Calculated properties

crystal, space group, system, functional, result
Li₂ScAg₁₁B₄, No. 164, -, DFT-PBEsol, G 40 GPa; Young's modulus 105 GPa
BaMg₂Sb₂, No. 164, "temperature: 300, bands: hse06, carriers: electrons, doping: 19", "AMSET (r²SCAN's bands fitted to HSE06's, with spin-orbit coupling)", "thermoelectric power from AMSET for 10¹⁹ electrons/cm³ at 300 K -311 μV K⁻¹; n-type PF_max at 300 K calculated with AMSET 40.6 μW/(cm K²); peak n-type thermoelectric power factor S²σ at 300 K along the most favorable axis, from AMSET 56.0 μW/(cm K²); best-to-worst-axis S²σ ratio at 300 K from AMSET, at the electron concentration that maximizes the best-axis S²σ 5.8; maximum figure of merit zT under electron doping at 300 K using an assumed lattice thermal conductivity 0.71"
Mo₂O₃(PO₄)₂, No. 7, -, r²SCAN+U, ρ 3.39 g/cc; ΔE vs. competing phases 22 meV atom⁻¹
TiOS, No. 198, -, r²SCAN+rVV10, magnetic moment 0.0 μB/atom
CaFeN, No. 131, temperature: 300, "Boltzmann equation in PET-OMat, on a structure that the potential relaxed and DFT didn't", "MLIP-BTE average phonon linewidth normalized by frequency at 300 K 1.71 %; ratio of coherences' conductivity κC to total lattice thermal conductivity at 300 K (Boltzmann equation, machine-learned force field) 3.68 %; four-phonon scattering rate normalized to the total rate for heat-carrying phonons at 300 K (BTE with MLP force constants) 8.5 %; MFP below which phonons contribute 50% of κ_lat at 300 K (ML potential, BTE) 12.1 nm"
Mg₂MnC₃N₆, No. 164, temperature: 300, "Boltzmann equation in PET-OMat, on a structure that the potential relaxed and DFT didn't", "mean phonon thermal conductivity κph at 300 K from the Peierls-Boltzmann equation with a learned interatomic potential 8.41 W m⁻¹ K⁻¹; lattice thermal conductivity along the most conductive direction at 300 K from the Boltzmann transport equation with a machine-learned potential 9.28 W m⁻¹ K⁻¹; Boltzmann-transport lattice thermal conductivity κl along the poorest-conducting direction at 300 K from a machine-learned force field 6.65 W m⁻¹ K⁻¹; lattice thermal conductivity anisotropy ratio κ_max/κ_min at 300 K (BTE, machine-learned potential) 1.40; average isotopically pure lattice thermal conductivity at 300 K (BTE, machine-learning potential) 8.50 W m⁻¹ K⁻¹; MLIP-BTE average phonon linewidth normalized by frequency at 300 K 2.50 %"
AuScTe₂, No. 164, -, r²SCAN+rVV10, magnetic moment 0.0 μB/atom
Cr₃Al₂Ge₄, No. 59, -, DFT (r2SCAN), G 68 GPa; Young's modulus 168 GPa